DFT results

Crystal	Space group	Case	Functional	Remark	Result
clean (2×2) adatom-reconstructed Si(111) surface, with rest atoms, after uptake of 2.6 I atoms/nm²	-	reaction HI(g) → I(surface) + 1/2 H2(g), cell area 1.53 nm²	RPBE//r2SCAN+rVV10	r2SCAN+rVV10 missed its lab check on metals; a rebuilt layer, which a real surface needn't reach	integral reaction energy at this coverage, averaged from zero coverage -1.54 eV
single Y interstitial in amorphous SiOₓ, x = 1.5	-	+1 charge state, average over supercells	r²SCAN	the glass is a bond-switching model	M_tot at the migration IS 0.0 μB; nearest-neighbor distance of Y in the initial state of migration 2.04 angstrom; deformation energy of the glass, initial site of the hop 7.49 eV
(101) face of alpha-cristobalite SiO₂ carrying 4.9 hydroxyls per square nanometre as single silanols	-	N atom (in a molecule with no bond to the surface; bonded to 2 C and Zr; one of 4 alike) of intact adsorbed Zr(NEtMe)4, surface coverage 0.61 nm⁻²	PBEsol ΔSCF on r2SCAN+rVV10 geometries	its lab check passed, but had no case like this; at best metastable, as a reacted form is lower	N 1s core ionization energy (relative to the vacuum level of the surface with no adsorbate, calibrated using one experimental peak) 403.08 eV
amorphous indium-gallium oxide (1:5 In:Ga)	-	O atom (neighbours Ga at 1.93 Å (which has 4 O), Ga at 1.96 Å (4 O), Ga at 2.00 Å (5 O); 1.98 Å from the defect) at an O vacancy (charge +2; the missing O was bonded to 3 Ga; nearest metals Ga at 1.8 Å, Ga at 2.0 Å, Ga at 2.3 Å, Ga at 2.5 Å and Ga at 3.2 Å), 1 eV broadening applied, energy calibrant: measured ZnO peak	r2SCAN with a full core hole	not checked against measurements; a learned potential made the glass; includes a lasting rearrangement of the glass	O K-edge σ_abs at peak 1 of 2 1.49 Mb; σ_abs at O K-edge peak 2 of 2 0.76 Mb
1T-ZrS₂ monolayer, free-standing, with adjacent upper-face and lower-face S vacancies at minimum separation and one Ga atom	-	-	r2SCAN+rVV10	not checked against measurements; may not be converged; the empty opening is metastable; assumes that the spin changes freely	trans-sheet penetration energy barrier measured from the as-landed position 0.39 eV
reaction MoCp(CO)2(NO)* + O* → Mo(CO)2(NO)* + cyclo[CH(O)CHCHCHCH]* on Mo(110) precovered with 4.6 O per nm²	-	A = 1.75 nm²	rev-vdW-DF2	this method missed its lab check on clean surfaces' barriers; only an estimate, as no saddle converged; further bonds break past the saddle	activation energy relative to the separately adsorbed reactants 4.58 eV
Si–C bond cleavage in the SiC or SiCO cluster model SiF₃-CH₂CH₂SiH₃ by OH⁻ in aqueous solution	-	microsolvated by 3 extra waters, 1 mol/L etchant, associative route, not the most favorable path found	PBE0-D3(BJ)/SMD//B3LYP-D4	this method missed its lab check; rough, as a constrained structure stands in for a saddle	maximum Gibbs energy rise from the reactants or any minimum to a later transition state at 25 °C 142.2 kJ/mol
layered hexagonal phase of GaN containing calcium at 33.3% and niobium at 16.7% of the cation sites, constrained to stay flat	-	relaxed lattice parameters and positions (zero stress), one Ga₂₄Ca₁₆Nb₈N₄₈ SQS, no configurational averaging	HSE06 on r2SCAN+rVV10 geometries	not checked against measurements	ΔE vs. wurtzite (B4) 132.1 meV per formula unit
clean Ru(0001)	-	band of the symmetric Pt-C stretch of CH3 bonded to Pt (one mode per cell) at the reacting site after the step Pt(MeCp)Me3 → C9H15Pt* + H* (Pt(MeCp)Me3 dissociates at a C-H bond of the ring's methyl), simulation cell of 1.0 nm²	rev-vdW-DF2	such values missed their lab check in r2SCAN+rVV10; the product may have lower forms	harmonic frequency 555 cm⁻¹
heavily Ce-doped α-Ga₂O₃ (R-3c), [Ce] = 6.5×10²⁰ cm⁻³ (1.56% of Ga sites)	-	periodic charge-neutral doping, pristine r2SCAN lattice constants, SOC not included	r²SCAN	not checked against measurements; dopant states pin the Fermi level, so the carrier count is an estimate	Ce contribution to the conduction band minimum 0.5 %; conduction-band-edge spin splitting ΔEc (minority − majority) 0.003 eV
dinickel silicide	Pnma, orthorhombic	Sb substituting for Ni (Sb_Ni), lowest-energy inequivalent site	r²SCAN	not checked against measurements	defect formation energy of dissolved Sb, chemical potentials fixed by bulk Sb and bulk Ni 4.44 eV
dissociation of adsorbed Al(CH₃)₂Cl into adsorbed Al(CH₃)₂ and Cl on the Br-covered, Al-terminated Al₃Ta(110) surface (7.2 Br nm⁻²)	-	A = 1.4 nm²	r2SCAN+rVV10//rev-vdW-DF2	the same calculation in rev-vdW-DF2 missed its lab check on clean surfaces' barriers; the layer has a lower arrangement that the search missed; the surface itself rearranges; counts from the reactant's rearranged layer; may include a further rebuilding of the surface; any barrier to entering the layer is left out	transition-state energy relative to the gas-phase reactant 0.06 eV
Me-amd(ads) → CH₃NC(CH₃)NCH₂(ads) + H(ads) on Cu(111)	-	Me-amd: N,N'-dimethylacetamidinate	harmonic transition-state theory on RPBE//rev-vdW-DF2	-	lg(k_fwd/s⁻¹) at 200 °C -0.5; lg(k_fwd/s⁻¹) at 300 °C 1.8; lg(k_fwd/s⁻¹) at 400 °C 3.4; log10 of the backward rate constant in site⁻¹ s⁻¹ at 300 °C and unit coverages 8.5
amorphous phase of In-Ga-Zn-O with 1:3:6 cation stoichiometry	-	O atom (neighbours Zn at 1.89 Å (which has 3 O), Zn at 1.99 Å (5 O), Zn at 2.00 Å (4 O), In at 2.23 Å (5 O)), sample 5, generated by quenching, no defect introduced, smeared by 1 eV, energy axis anchored to the peak position measured for ZnO	LAK with a full core hole on r2SCAN geometries	not checked against measurements; a learned potential made the glass	O K-edge σ_abs at peak 1 of 3 0.73 Mb; σ_abs at O K-edge peak 2 of 3 0.91 Mb; σ_peak (O K-edge XAS, peak 3 of 3) 0.80 Mb
outward diffusion of N at the stepped Rh(211) surface	-	1.4 N atoms/nm², from its most stable site up to 2.15 Å deep to that on the surface	r2SCAN+rVV10 on rescaled rev-vdW-DF2 geometries	the same calculation in rev-vdW-DF2 missed its lab check; the slab may have a lower magnetic state	overall energy barrier without zero-point correction 0.23 eV
vacancy-compensated Zn-doped Pca2₁ ZrO₂, Zn on 3.12% of cation sites and vacancies on 1.56% of O sites	-	(111) layer under equibiaxial strain of 0%, one Zr₃₁ZnO₆₃ special quasi-random cell, domain-wall-free polarization reversal through the tetragonal phase	DFT-LDA	not checked against measurements	transition-state energy for polarization switching, relative to the initial polar state 25.4 meV per formula unit; relative energy of the reversed state (initial state = 0, dopants not redistributed) 7.2 meV per formula unit; half of the polarisation reversal 2P_s along the c-axis 51.3 μC/cm2
originally bare monoclinic HfO₂(1̄11) on which O has been replaced by 2 Cl at 0.8 per nm²	-	recoil ejection of HfCl from the surface, HfCl (bridging ligands included) kicked normal to and out of the surface, 5 Hf-O, 1 Hf-Cl and 1 Cl-Hf bonds to the surface, Hf lying 1.77 Å below the top atom, 1.31 nm² lateral cell, 0 K	PBEsol on r2SCAN geometries	not checked against measurements	unrelaxed removal energy of neutral HfCl (all atoms fixed) 21.07 eV
layered hexagonal (held flat) AlN with Mg on 8.33% of the cation sites and Hf on 8.33% of the cation sites	-	clamped to the wurtzite phase's (0001) plane at +3% biaxial strain, one quasi-random Al40Mg4Hf4N48 cell	r2SCAN+rVV10	not checked against measurements	cell length a 3.266 angstrom; unit-cell parameter c 4.324 angstrom
gallium nitride	-	Sc–Zn complex (Sc_Ga–Zn_Ga), charge 0, spin 1/2, about Cs symmetry, nucleus: N with 3 Ga at 1.95 Å and 1 Zn at 2.22 Å, with the most spin	DD-PBE0 on HSE06 geometries	-	a_iso(¹⁴N) 19.0 MHz; ¹⁴N anisotropic hyperfine constant b (A∥ = a + 2b) 24.8 MHz; ¹⁴N quadrupole coupling constant e²qQ/h 3.32 MHz; atomic spin population (Voronoi partitioning) 0.512 electrons
magnesium oxide	-	Ga–N complex (Ga_Mg–N_O), charge 0, atom: Ga with 1 N at 1.92 Å and 5 O at 2.10 to 2.11 Å, part of the defect	PBEsol ΔSCF on r2SCAN geometries	such values missed their lab check, which had only other elements	Ga 2p binding energy minus that of gallium substituting for magnesium in charge state +1 -0.86 eV
monoclinic ZrO2	P21/c	Al on Zr's site next to Cl on O's site, in its lowest form at each charge	HSEsol	the supercell may bias an open shell's anisotropy; unreliable, as a carrier is only weakly bound; not checked against measurements	lowest eigenvalue of the elastic dipole tensor in charge state -1, with the Fermi level at the VBM (positive for lattice expansion) -2.6 eV; middle principal elastic dipole moment at charge -1, Fermi level at VBM (sign convention: positive expands the crystal) 8.6 eV; maximum principal elastic dipole, charge -1, EF − E_VBM = 0 (positive for expansion) 14.3 eV
Pd2Si	P-62m	Fe on Si's site, the lowest of the inequivalent sites, rich limits set by the pure elements or spontaneous vacancies, ignoring other compounds	RPBE on r2SCAN geometries	not checked against measurements	solution energy of Fe under Pd-rich conditions, relative to bulk Fe -0.05 eV; solution energy of Fe under Si-rich conditions, relative to bulk Fe 1.93 eV
bare Si0.5Ge0.5(100), with buckled dimers (p(2×2))	-	Hf atom (bonded to 4 N, and to 2 Ge of the surface) of intact adsorbed Hf(NMe2)4, coverage 0.82 per nm²	r2SCAN ΔSCF on r2SCAN+rVV10 geometries	not checked against measurements; one random arrangement of the alloy; a bond of the surface opens; less sure for a transition metal in a compound	ΔBE_initial(Hf 4f7/2) vs. Hf bonded to 4 N in gaseous Hf(NMe2)4 2.73 eV
amorphous SiOₓ with x = 1.5 (modelled as Si44O66)	-	one HF molecule, at one cell's lowest site, centred 2.74 Å from the nearest atom of the undisturbed glass, closest contact H to O 1.75 Å, at rest	r2SCAN+rVV10	the glass is a bond-switching model	sum of the net Bader charges of the molecule's atoms -0.04 e; bond length of the molecule 0.951 angstrom; displacement of the most displaced atom of the amorphous host 0.11 angstrom; glass strain energy 0.06 eV
alpha-Al2O3	R-3c	Hf on Al's site next to Zr on Al's site, charge -1, spin 1/2, about C1 symmetry, nucleus: Zr with 6 O at 2.08 to 2.23 Å, part of the defect and with the most spin	HSE	hardly checked against measurements for such a metal; much of the isotropic part may be the PAW potential's error; the isotropic part is numerically unsure by about 3 MHz; the orbital term is left out, and may be large; the isotropic part lacks core polarization	⁹¹Zr isotropic hyperfine coupling constant 27.6 MHz
β-Si₃N₄(0001) (6.0 OH/nm², 6.0 NH/nm²) after uptake of 4.0 HCl/nm²	-	cell area 1.50 nm²	r2SCAN+rVV10	a rebuilt layer, which a real surface needn't reach; the starting surface has a lower form	mean q_Bader(Si) before modification, lifted surface Si bonded to 2 added Cl atoms 3.25 e; mean Bader charge on the modified surface, lifted Si bonded to 2 added Cl 3.21 e
perovskite SrHfO₃ supercell of 8 formula units with 1 Hf replaced by Zn and another 2 by Ta	-	space group P1̄, lowest-energy configuration sampled, fully relaxed at zero pressure	r2SCAN+rVV10	not checked against measurements	mean bond distance around Sr 2.699 angstrom; minimum Sr bond distance d_min 2.483 angstrom; effective coordination number (ECoN) of Sr 8.7; maximum displacement of strontium atoms from their ideal sites 0.25 angstrom; mean bond distance around Zn 2.101 angstrom; minimum Zn bond distance d_min 2.038 angstrom
zinc selenide	-	Pb substituting for Zn (Pb_Zn), spin-polarized, total moment 1 μB at charge state +1 and 0 μB at charge state 0	HSE	-	E(+/0) - E_VBM 0.91 eV; E_CBM - E(+/0) 1.51 eV
SiH2I2 adsorbed on Ni/Si-terminated NiSi(111) precovered with 1.9 (Cp) per nm²	-	1.54 nm² cell	rev-vdW-DF2	an adsorbed state may be short-lived	d_I–Si of the adsorbed species 2.48 angstrom; d_Si–H of the adsorbed species 1.49 angstrom
silicon carbodiimide nitride	Aea2, orthorhombic	Pd in an interstitial position (Pdᵢ), using elemental reference phases for the atomic chemical potentials	r2SCAN with HSE06 band edges	a lower state may be missing; not checked against measurements	formation energy with the Fermi level at midgap 2.49 eV; most stable charge state with the Fermi level at midgap 0.00 e
an interstitial O2 molecule in amorphous Ga-Zn oxide (Ga:Zn = 1:1)	-	at a site beside a void where it rests at charge 0 as a triplet O2 molecule, with O bonded to Zn at 2.33 Å, and O bonded to no metal	HSE	a learned potential made the glass; not checked against measurements, and a related check on crystals missed; one site in one model; includes a lasting rearrangement of the glass	E_CBM - E(0/2-) 1.11 eV; E_CBM - E(-/2-) 0.82 eV
ordered Sc₀.₁₂₅Al₀.₈₇₅N	Cm, monoclinic	K substituting for Al (K_Al), ordered compound, not a random alloy, Wyckoff site 2a, 4 × N at d_avg = 1.91 Å	HSE	a further charge may be stable	maximum stable charge state 2 e